- C₆H₁₅N₃O₇ (P2₁, No. 4), pressure: 1.5 GPa: rVV10 lowest optical phonon at the zone centre (negative if imaginary) 38.31 cm⁻¹
- tantalum tungsten nitride TaWN₂ (P6̄m2, No. 187): r²SCAN lowest optical phonon at the zone centre (negative if imaginary) 127.5 cm⁻¹
- ordered SrMgZn₀.₅Hg₁.₅Si₂ (Cm, No. 8): PET-OMat-S (machine-learned potential) lowest optical phonon at the zone centre (negative if imaginary) 30.32 cm⁻¹
- Mo-Co-Pd-Pt compound Mo₅CoPd₃Pt (Pmm2, No. 25): EAM (force field) lowest optical phonon at the zone centre (negative if imaginary) -39.86 cm⁻¹
- Fe-Pd-Pt-Ni compound Fe₂Pd₃Pt₂Ni (Amm2, No. 38): EAM (force field) lowest optical phonon at the zone centre (negative if imaginary) 75.03 cm⁻¹
- ordered Sr₀.₅Ca₀.₅Co₄Sn₂ (I422, No. 97): SevenNet-0 (machine-learned potential) lowest optical phonon at the zone centre (negative if imaginary) 46.86 cm⁻¹
- ordered Cd₂SnS₀.₅Te₂.₅ (P3m1, No. 156): PBEsol lowest optical phonon at the zone centre (negative if imaginary) 27.74 cm⁻¹
- AuCu2Li (I-4m2): HSE06 lowest optical phonon at the zone centre (negative if imaginary) 97.73 cm⁻¹
- Ir5Ag (P4/mmm): PBEsol lowest optical phonon at the zone centre (negative if imaginary) 67.84 cm⁻¹
- Co-Cu-Al compound CoCu₄Al₅ (C2/m, No. 12): MACE-MPA-0 (machine-learned potential) lowest optical phonon at the zone centre (negative if imaginary) 89.04 cm⁻¹
- Cd-Lu-Pt compound Cd₂LuPt (Cmcm, No. 63): PET-OMat-S (machine-learned potential) lowest optical phonon at the zone centre (negative if imaginary) 50.67 cm⁻¹
- AgAu₂PSe₄ (I4̄2m, No. 121): PET-MAD-S 1.6+D3(BJ) (machine-learned potential) lowest optical phonon at the zone centre (negative if imaginary) -33.75 cm⁻¹
- Au-Ag compound AuAg₄ (I4/mmm, No. 139): PBEsol lowest optical phonon at the zone centre (negative if imaginary) 57.02 cm⁻¹
- barium iron rhodium oxide BaFeRhO₆ (P312, No. 149): PBEsol (remark: doubtful) lowest optical phonon at the zone centre (negative if imaginary) 91.15 cm⁻¹
- hafnium titanium nitride Hf₂TiN (Cmmm, No. 65): HSE06 lowest optical phonon at the zone centre (negative if imaginary) 97.68 cm⁻¹
- Pb2ZnSnTe4 (P4/mmm): PET-MAD-S 1.6 (machine-learned potential) lowest optical phonon at the zone centre (negative if imaginary) -100.8 cm⁻¹
- CO₂ (P4₂/mnm, No. 136), pressure: 6 GPa: rVV10 lowest optical phonon at the zone centre (negative if imaginary) 157.2 cm⁻¹
- hafnium platinum oxide HfPtO₄ (I4₁md, No. 109): MACE-MPA-0 (machine-learned potential) lowest optical phonon at the zone centre (negative if imaginary) 82.68 cm⁻¹
- CeIr3B (Pm-3m): SevenNet-l3i5 (machine-learned potential) lowest optical phonon at the zone centre (negative if imaginary) -122.8 cm⁻¹
- FeCo4Ni3 (Pmm2): PBEsol lowest optical phonon at the zone centre (negative if imaginary) 81.87 cm⁻¹
- Y3Zn2In3 (P-62m): HSE06 (remark: doubtful: it relaxed to a cell whose proportions differ from the given one's by over 8%) lowest optical phonon at the zone centre (negative if imaginary) 61.15 cm⁻¹
- ordered AgZnAl₀.₅Ga₀.₅Se₃ (P1, No. 1): PET-OMAD-S+D3(BJ) (machine-learned potential) lowest optical phonon at the zone centre (negative if imaginary) 32.82 cm⁻¹
- holmium indium selenide HoInSe₂ (R3̄m, No. 166): PET-OMat-S (machine-learned potential) lowest optical phonon at the zone centre (negative if imaginary) 41.88 cm⁻¹
- lutetium zinc silicide Lu₃Zn₄Si₂ (P6̄2m, No. 189): PET-OMAD-S (machine-learned potential) lowest optical phonon at the zone centre (negative if imaginary) 90.48 cm⁻¹
- MnSO4 (Cmcm): r²SCAN (remark: doubtful) lowest optical phonon at the zone centre (negative if imaginary) 100.1 cm⁻¹
- AgIn₃P₂Te₂ (P4̄m2, No. 115): PBEsol lowest optical phonon at the zone centre (negative if imaginary) 27.25 cm⁻¹
- Nb-Ni compound Nb₃Ni₄ (I4/mmm, No. 139): MACE-MPA-0 (machine-learned potential) lowest optical phonon at the zone centre (negative if imaginary) 88.45 cm⁻¹
- lead molybdenum selenide PbMoSe₄ (P1̄, No. 2): PET-OMat-S (machine-learned potential) (remark: doubtful: it relaxed to a cell whose proportions differ from the given one's by over 8%) lowest optical phonon at the zone centre (negative if imaginary) 27.90 cm⁻¹
- hafnium cobalt nickel silicide HfCo₂NiSi₅ (P3m1, No. 156): MACE-MPA-0 (machine-learned potential) lowest optical phonon at the zone centre (negative if imaginary) 68.71 cm⁻¹
- AlB2P2Sb (P3m1): PBEsol lowest optical phonon at the zone centre (negative if imaginary) 93.04 cm⁻¹
- ordered PtS₀.₂₅Se₁.₅Te₀.₂₅ (P3m1, No. 156): rVV10 lowest optical phonon at the zone centre (negative if imaginary) 23.11 cm⁻¹
- hafnium tantalum nitride HfTa₂N (P4/nmm, No. 129): PET-OMAD-S (machine-learned potential) lowest optical phonon at the zone centre (negative if imaginary) 69.73 cm⁻¹